Simulation summary

Compound, Space group, Functional, Valence spin splitting [meV]
W2MoSe6 (tungsten molybdenum selenide), #187, r²SCAN + SOC, 520
ordered W0.5Mo0.5Se1.5S0.5, #156, r²SCAN + SOC, 480
ordered W0.5Mo0.5Te1.5Se0.5, #156, r²SCAN + SOC, 490